DFT results

InAu$_2$Ca$_3$ (Cmmm)
functional: DFT (r2SCAN)
density: 6.96 g/cm³
energy above competing phases: 26 meV/atom
cohesive energy: 3.32 eV/atom
states at Fermi level: 0.52 per eV per atom